Computed values

an adlayer of NH2 on Si-terminated C54-TiSi2(111), 1.36 nm² cell
functional: rev-vdW-DF2
remark: not checked against measurements; the surface itself rearranges
adlayer formation energy per adsorbate at 2.9/nm², with gaseous NH3 and H2 as reference states: -0.76 eV
adlayer formation energy per adsorbate at 5.9/nm², with gaseous NH3 and H2 as reference states: -0.73 eV
adlayer formation energy per adsorbate at 10.3/nm², with gaseous NH3 and H2 as reference states: -0.54 eV